When Au₃Cu₇ (C2/m) is calculated with vdW-DF3-opt2, the DOS near E_F (about ±0.2 eV) is 0.284 states/eV per atom.
We ran HSE06 on ordered CuBS₀.₅Se₁.₅ (Pc) and found that its theoretical energy band gap is 2.40 eV.